First-principles data

Formula	Space group	System	Theory	Remark	Result
orthorhombic Zn7SSe6	Imm2	-	DFT-r2SCAN	-	lattice constant a 3.979 Å; lattice constant b 27.86 Å; lattice constant c 5.621 Å
Mg2HgZnS4	I-42m	(100) surface, 14.2 Å film	HISS+SOC	-	electron affinity 3.60 eV
trigonal In3As2Sb	P-3m1	Cu_{i}^0 defect, 24-atom host supercell	HISS	-	density of states within about 0.4 eV of the Fermi level 0.350 states/eV per atom
trigonal BaOsFeO6	P312	-	DFT-PBEsol	doubtful	elastic constant C33 110.9 GPa; elastic constant C44 35.07 GPa; Poisson's ratio (Hill average) 0.332; longitudinal speed of sound in a polycrystal 4.953 km/s; transverse speed of sound in a polycrystal 2.482 km/s; elastic Debye temperature 344.6 K
germanium monoselenide	-	Al_{Ge} defect in a sheet, 11.1% Al doping	DFT-PBEsol	doubtful	net spin moment of the cell 0.500 μB; largest spin moment on one atom 0.034 μB
orthorhombic Au2Ag3Cu2(100) surface	Cmmm	d_slab = 10.2 Å	DFT-HSE06	-	calculated band gap 0.00 eV
tetragonal ordered Mg0.75Zn0.25La	P4/mmm	V_{La}^0 defect (8-fold site), 32-atom host supercell	r2SCAN+D3(BJ)+SOC	-	density of states within about 0.4 eV of the Fermi level 1.026 states/eV per atom
Ge3SiC	Cm	(010) surface, 3.7 Å film	DFT-HSE06	-	electron affinity 4.07 eV
Ni2AuGa	-	(100)-oriented film, film thickness ~9 Å, plane indexed on the ordered lattice	optB88-vdW	-	density of states within about 0.2 eV of the Fermi level 0.591 states/eV per atom
tetragonal V3Pd2	I4/mmm	Vac_{V}^0 defect (13-fold site), 25-atom host supercell	TM	-	density of states within about 0.4 eV of the Fermi level 0.967 states/eV per atom
cubic ZnSn2	Fm-3m	-	DFT (LDA)	doubtful	density of states within about 0.4 eV of the Fermi level 0.318 states/eV per atom
ilmenite-type zinc metagermanate	R-3	Ni_{Zn} defect, on 1 of 8 sublattice sites	DFT-PBEsol	-	substitution energy 1.83 eV
tetragonal NdRhSi3	I4mm	Ge_{Si} defect (4-fold site), 16.7% Ge doping	DFT-PBEsol	-	density of states within about 0.4 eV of the Fermi level 1.311 states/eV per atom; spin polarisation near the Fermi level 75.87 %; net spin moment of the cell 6.553 μB; largest spin moment on one atom 3.177 μB
monoclinic Fe2Ir(001) surface	C2/m	d_slab = 11.7 Å	DFT-PBEsol	-	surface energy 2.97 J/m²
cubic ScCuZnAl	F-43m	Y_{Sc} defect, on 1 of 8 sublattice sites	DFT (LDA)	doubtful: it includes the strain energy of another functional's geometry	substitution energy 0.30 eV
orthorhombic ZnAlNO(100) surface	Pca21	d_slab = 11.0 Å	OFR2	doubtful: it includes the strain energy of another functional's geometry	surface energy 1.70 J/m²
LiZnCl3	Cmc21	Ga substituting for Zn, 1 in 6	rVV10	-	substitution energy 1.46 eV
orthorhombic HfNiP(010) surface	Pnma	d_slab = 3.7 Å	DFT-r2SCAN	-	calculated band gap 0.00 eV
tetragonal CaPb4S5	I4/m	V_{S}^0 defect (next to 2 Ca and 4 Pb), vs. pure elements, 40 atoms/cell	DFT-PBEsol	-	defect formation energy 2.80 eV
Sc2Au3Ag	-	(110)-oriented film, ca. 12 Å thick, outermost silver exchanged for copper	DFT-r2SCAN	-	work function 4.18 eV
CaHfN2	R-3m	-	r2SCAN+D3(BJ)	-	volume 12.9 Å³ per atom
Hf3Zr3Al2C2	Cm	-	HSE12s	-	calculated band gap 0.00 eV
orthorhombic Y2RuNiGa4	Amm2	-	DFT-HSE06	-	density of states within about 0.4 eV of the Fermi level 0.489 states/eV per atom
tetragonal Sc5Se4	I4/m	V_{Sc}^0 defect (5-fold site), 27-atom host supercell	DFT-PBEsol	-	density of states within about 0.4 eV of the Fermi level 0.803 states/eV per atom